Computed values

When the reaction SiCl3* + H* → SiCl2* + HCl(g) (elimination from an adsorbed fragment; the group's Cl leaves with the other site's H, and its Si atom bonds to that site) at two bonded surface atoms (Ge-SiCl3 and Ge-H) on otherwise H-covered Si(110) (1.25 nm² cell) is calculated with r2SCAN+rVV10 (remark: the saddle may be that of another motion), the Δμz per cell at the TS relative to the surface before reaction (z along the outward normal) is 0.06 e Å, the net Hirshfeld charge on the reacting Ge centre at the saddle point is -0.04 e, the net Hirshfeld charge on the reacting H centre at the saddle point is 0.03 e, the net Hirshfeld charge on the reacting Si centre at the saddle point is 0.33 e and the net Hirshfeld charge on the reacting Cl centre at the saddle point is -0.17 e. We ran r2SCAN+rVV10 on the ligand transfer F* + GeCl4 → Cl* + GeFCl3, which hands Cl to a top Zr atom (originally bonded to 6 F) on (100)-oriented β-ZrF4 surface (1.54 nm² cell) and found that its length of the Cl–Zr bond formed in the reaction, in the product geometry is 2.32 Å. We ran r²SCAN on a Zn atom (bonded to 5 O; 2.72 Å from the defect) at interstitial H (charge -1; as H on metal; nearest metals Zn at 1.6 Å, Zn at 1.8 Å, Ga at 2.6 Å, Zn at 2.7 Å and In at 3.2 Å) in amorphous InGaZnO4 (a-InGaZnO4) (remark: such values missed their lab check; a learned potential made the glass; usually not the lowest form at this charge; the sign means little, as η is near 1) and found that its ⁶⁷Zn quadrupolar coupling constant C_Q is 18.3 MHz and its quadrupolar asymmetry parameter ηQ is 0.93. We ran rev-vdW-DF2 on a supported Ru5 cluster on the bare (10-10) facet of ZnO in the wurtzite (B4) structure (lowest form found, unreacted with the surface) (remark: the same calculation in r2SCAN+rVV10 missed its lab check; rests on an intact structure that is metastable against reacting with the surface) and found that its per-atom dissociation energy of the supported cluster into isolated adatoms is 2.35 eV, its energy required to detach a single atom from the cluster onto the bare surface as an isolated adatom is 3.41 eV and its splitting energy into 3-atom + 2-atom adsorbed clusters is 3.46 eV.